| Compound | Space group | Case | Functional | Result |
|---|---|---|---|---|
| HfNBr | R-3m | on the lattice of HfNCl | PBE+D3(BJ) | mean electron effective mass 0.91 electron masses |
| Pt₂NCl | P-4m2 | -1.6% biaxial strain in the (001) plane | PET-OMat-S (machine-learned potential) | lowest optical phonon at the zone centre (negative if imaginary) 100.0 cm⁻¹ |